{"formula": "MgO", "case": "C dopant on an O site, charge +3, spin 1/2, about Cs symmetry, nucleus: Mg with 5 O at 1.88 to 2.32 Å and 1 C at 1.97 Å, 1.97 Å from the atom with the most spin", "xc": "DD-PBE0 on HSE06 geometries", "remark": "this charge is never the stable one", "²⁵Mg NQCC [MHz]": 9.95, "spin density integrated over the atom's Voronoi cell [electrons]": 0.064}